Computed values

formula & symmetry & system & method & remark & defect formation energy [eV] \\
\hline
trigonal Pd$_6$Sb$_2$P & P31m & neutral V$_{Pd}$ defect (12-fold site), relative to the pure elements, supercell of 27 atoms & GGA-PBEsol & - & 0.8 \\
tetragonal Al$_4$CuRu & I4/mmm & neutral V$_{Al}$ defect, relative to the pure elements, supercell of 24 atoms & GGA-PBEsol & - & 1.4 \\
monoclinic CuNi$_4$Co$_3$ & P2/m & neutral Ni$_{Co}$ defect (site 1 of 2), relative to the pure elements, supercell of 32 atoms & r²SCAN & - & -0.1 \\
orthorhombic RuTiSi & Pnma & neutral Li$_{i}$ defect, relative to the pure elements, supercell of 24 atoms & rSCAN & doubtful: it includes the strain energy of another functional's geometry & 2.3 \\
monoclinic Cd$_4$MgSe$_2$Te$_3$ & Cm & neutral V$_{Se}$ defect (site 2 of 2), relative to the pure elements, supercell of 30 atoms & AM05 & doubtful: it includes the strain energy of another functional's geometry & 2.9 \\
rhombohedral CeNaSe$_2$ & R$\bar{3}$m & neutral V$_{Ce}$ defect, relative to the pure elements, supercell of 28 atoms & r²SCAN & doubtful: it includes the strain energy of another functional's geometry & 6.2 \\
ScHfPt6 & P4/mmm & neutral Hf vacancy, 32-atom cell, from the pure elements & HSE & doubtful: it includes the strain energy of another functional's geometry & 6.0 \\
orthorhombic antimony sulfobromide (SbSBr) & Pnma & neutral Sb$_{S}$ defect, relative to the pure elements, supercell of 24 atoms & LDA & doubtful: it includes the strain energy of another functional's geometry & 1.9 \\